Computed values

When the splitting of adsorbed H2 into 2 adsorbed hydrogen atoms on the ruthenium (0001) surface carrying 2.9 PF3 species per square nanometer (1.02 nm² cell) is calculated with rev-vdW-DF2 (remark: this method missed its lab check on clean surfaces' barriers), the transition-state energy relative to the adsorbed reactant is 0.04 eV, the Ea,rev (from separately adsorbed products) is 0.69 eV, the transition-state energy relative to the gas-phase reactant is -0.49 eV and the change in transition-state energy from the clean surface, with both energies relative to the gas is -0.01 eV.
When cyclo[CCCHCHCH]* → CCHCHCHC* on Rh(100) is calculated with RPBE//rev-vdW-DF2, the transition-state energy relative to the adsorbed reactant is 0.69 eV.